Simulation summary

r²SCAN predicts that the Cu–H complex (Cu_Ga–Hᵢ) in GaAs (N↑ − N↓ equivalent to 1 μB at q = 0 and 0 μB at q = -1) (remark: depends on the cell's size) has a generalised configuration coordinate offset ΔQ between the 0 and -1 charge states of 1.36 amu^½ Å and a maximum ionic displacement between the 0 and -1 charge states of 0.05 Å.
HSE gives an Al vacancy near the interface of pseudomorphic Al₀.₂₅Ga₀.₇₅N on GaN(0001) (4.2 Å into Al₀.₂₅Ga₀.₇₅N from interface 1, Ga-face (0001) GaN against Al₀.₂₅Ga₀.₇₅N, site bonded to 4 N) (remark: one site in one model; the defect moves or rebonds away from this site; this method missed its lab check; includes rebonding) a mass-weighted structural difference between the equilibrium geometries in charge states +2 and 0 of 11.5 amu^½ Å.
HSE predicts that a Tc atom occupying a Si lattice site (TcSi) in α-quartz SiO₂ (N↑ − N↓ equivalent to 2 μB at q = +1 and 1 μB at q = 0) (remark: the spin is unsure) has a generalised configuration coordinate offset ΔQ between the +1 and 0 charge states of 2.78 amu^½ Å and a maximum ionic displacement between the +1 and 0 charge states of 0.32 Å.
DD-r2SCAN gives the C–La complex (CO–LaHf) in monoclinic HfO₂ (O sublattice position coordinated by 3 Hf atoms, mean separation 2.08 Å, total spin magnetization 1 μB (charge state +2), 2 μB (charge state +1), metastable state of the +2 defect) (remark: it has rearranged away from the named sites; one charge is never the lowest (negative U)) a generalised configuration coordinate offset ΔQ between the +2 and +1 charge states of 3.11 amu^½ Å and a maximum ionic displacement between the +2 and +1 charge states of 0.19 Å.
r²SCAN predicts that N on O's site in HfZrO4 (space group Pc) (on the O site with 2 Hf + 2 Zr neighbours at a mean 2.19 Å, and after taking an electron on the O site with 2 Hf + 2 Zr neighbours at a mean 2.19 Å, net spin 0 μB at charge +5 and 1 μB at charge +4, in a metastable form at charge +4) (remark: it has rearranged away from the named sites; one charge is never the lowest (negative U); an unsure charge correction; a lower structure may be missing) has a generalised configuration coordinate offset ΔQ between the +5 and +4 charge states of 9.09 amu^½ Å and a maximum ionic displacement between the +5 and +4 charge states of 1.22 Å.
r²SCAN gives a Ti atom occupying a Ga lattice site (TiGa) in GaP (N↑ − N↓ equivalent to 0 μB at q = +1 and 1 μB at q = 0) a generalised configuration coordinate offset ΔQ between the +1 and 0 charge states of 1.07 amu^½ Å and a maximum ionic displacement between the +1 and 0 charge states of 0.04 Å.
r²SCAN gives a vanadium atom occupying a Si lattice site in 3C-SiC (space group F-43m) (N↑ − N↓ equivalent to 1 μB at q = 0 and 2 μB at q = -1) (remark: one charge would lose its carrier to a band) a generalised configuration coordinate offset ΔQ between the 0 and -1 charge states of 0.56 amu^½ Å and a maximum ionic displacement between the 0 and -1 charge states of 0.05 Å.
HISS predicts that the P–vacancy complex (PSi–VN) in β-Si₃N₄ (N sublattice position coordinated by 3 Si atoms, mean separation 1.74 Å, total spin magnetization 0 μB (charge state -2), 1 μB (charge state -3)) (remark: it has rearranged away from the named sites) has a generalised configuration coordinate offset ΔQ between the -2 and -3 charge states of 4.34 amu^½ Å and a maximum ionic displacement between the -2 and -3 charge states of 0.56 Å.